Computed values

Task: estimate the DFT (PBEsol) result for anatase-type TiO<sub>2</sub> containing 2 interstitial Li and 2 Ti-site Sc for every 8 formula units (lowest-energy configuration in the search, zero-stress geometry, symmetry P-1, a ≤ b along the parent anatase axes, single-domain crystal at constant strain, 0 K) (remark: the same calculation in r2SCAN+rVV10 missed its lab check; functionals give different space groups; seems to include a switch that may be irreversible).
Answer: ε<sub>r</sub> along b between E = −1 and +1 MV/cm 138, P<sub>ind</sub> along b at 1 MV/cm 12.13 μC cm⁻² and stored energy density ∫E dP from 0 to 1 MV/cm along b 4.44 J/cm³

Q: What does DFT-LDA give for rutile-type TiO<sub>2</sub> with 1 Al on the Ti sublattice and 1 Cl on the O sublattice per 16-formula-unit cell (stress-free monoclinic cell (Cm), most stable ordering examined, axes of the rutile prototype with a ≤ b, constant-strain values for one domain at 0 K) (remark: the same calculation in r2SCAN+rVV10 missed its lab check; the rutile cell can't hold a distortion that may lower it; seems to include a switch that may be irreversible; the cell is polar, so this may be a frozen ferroelectric's response; undoped rutile TiO2 comes out much too soft)?
A: The c-axis relative permittivity between −1 and +1 MV/cm is 247, the induced polarization P<sub>ind</sub> at E = 1 MV/cm (along c, stiffer polarity) is 16.45 μC cm⁻², the energy storage density at 1 MV/cm in the stiffer direction along the c axis is 6.25 J/cm³, the P<sub>ind</sub> (1 MV/cm, c axis, softer polarity) is 27.15 μC cm⁻² and the U<sub>stored</sub> (E = 1 MV/cm, E ∥ c, softer polarity) is 7.68 J/cm³.

Task: estimate the r²SCAN+rVV10 with PBEsol's Born charges and ε∞ result for the 8-formula-unit perovskite BaTiO<sub>3</sub> cell containing 2 Y in place of Ba and 1 vacant Ba site (lowest arrangement found, stress-free, space group P4mm, pseudocubic axes a ≤ b ≤ c, single domain at 0 K and fixed strain) (remark: this method missed its lab check; functionals give different forms of the perovskite cell; the cell is polar, so this may be a frozen ferroelectric's response).
Answer: ε<sub>r</sub> along b between E = −1 and +1 MV/cm 52.3, P<sub>ind</sub> along b at 1 MV/cm 4.54 μC cm⁻² and stored energy density ∫E dP from 0 to 1 MV/cm along b 2.27 J/cm³

Task: estimate the DFT (PBEsol) result for TiO<sub>2</sub> in its anatase form ((001) film clamped to the lattice of LaNiO3, space group I41/amd, the ideal anatase cell's axes a ≤ b, single domain at 0 K and fixed strain) (remark: the same calculation in r2SCAN+rVV10 missed its lab check).
Answer: secant permittivity along the film normal between ±1 MV/cm 29.3, out-of-plane induced polarization at 1 MV/cm 2.50 μC cm⁻² and out-of-plane energy storage density at 1 MV/cm 1.23 J/cm³